Simulation summary

Compound; Symmetry; Case; Functional; Remark; Result
YZrAs; P4/nmm; -; r2SCAN-L; -; density of states within about 0.2 eV of the Fermi level 0.869 states/eV per atom
MgYAl; P63/mmc; (10-10) facet, d_slab = 4.4 Å; r2SCAN+SOC; -; density of states within about 0.2 eV of the Fermi level 1.015 states/eV per atom
La2NiGa6; Fm-3m; (110) facet, d_slab = 6.2 Å; DFT (LDA); -; density of states within about 0.2 eV of the Fermi level 0.697 states/eV per atom
Zr2CrN3; Immm; (010) facet, d_slab = 9.0 Å; DFT-PBEsol; -; "density of states within about 0.2 eV of the Fermi level 0.265 states/eV per atom; spin polarisation near the Fermi level -53.00 %; largest spin moment on one atom 2.569 μB"
Sc6SiSe3S2; C2/m; (010) surface, 16.8 Å film; DFT-PBEsol; -; density of states within about 0.2 eV of the Fermi level 0.535 states/eV per atom
VMn3Te8; R-3m; sheet, 2L; r2SCAN+rVV10; -; "density of states within about 0.2 eV of the Fermi level 0.404 states/eV per atom; spin polarisation near the Fermi level 70.59 %; largest spin moment on one atom 3.631 μB"
HfTiSSe3; Pm; sheet, 3 layers; rVV10; -; density of states within about 0.2 eV of the Fermi level 0.153 states/eV per atom
Hf2CoSn; P21/m; (100) facet, d_slab = 10.9 Å; DFT-PBEsol; -; density of states within about 0.2 eV of the Fermi level 0.772 states/eV per atom
SrMgPdSi2; I-4m2; (100) facet, d_slab = 4.2 Å; r2SCAN+rVV10; doubtful; density of states within about 0.2 eV of the Fermi level 0.507 states/eV per atom
HfFeP; Pnma; (100) facet, d_slab = 12.4 Å; DFT (r2SCAN); -; density of states within about 0.2 eV of the Fermi level 0.662 states/eV per atom
LaPt3Sb; I4mm; (100) facet, d_slab = 12.5 Å; DFT-PBEsol; -; density of states within about 0.2 eV of the Fermi level 0.540 states/eV per atom
Ni3Bi2Te2; C2/m; -; r2SCAN+rVV10; -; density of states within about 0.2 eV of the Fermi level 0.578 states/eV per atom
CrB; Cmcm; (100) surface, 8.7 Å film; optB86b-vdW; -; density of states within about 0.2 eV of the Fermi level 0.820 states/eV per atom
CaNbB4; P6/mmm; -; HSE12s; -; density of states within about 0.2 eV of the Fermi level 0.302 states/eV per atom
V2Pt3Zn; P4/mmm; -; SOGGA; -; density of states within about 0.2 eV of the Fermi level 0.586 states/eV per atom
WMo2Ge6; Immm; -; DFT (LDA); -; density of states within about 0.2 eV of the Fermi level 0.252 states/eV per atom